We ran DFT (r2SCAN) on hexagonal UPd₂Al₃ (P6/mmm, hexagonal) (remark: not the ground state; doubtful) and found that its softest optical mode frequency at q = 0 (negative if unstable) is 120.0 cm-1.
We ran BEEF-vdW on Ba4Hf3RuO12 (P4/mmm) and found that its DOS near E_F (about ±0.4 eV) is 0.142 states/eV per atom, its spin polarization around the Fermi energy is -34.64 % and its largest single-site spin moment (m_max) is 1.507 μB.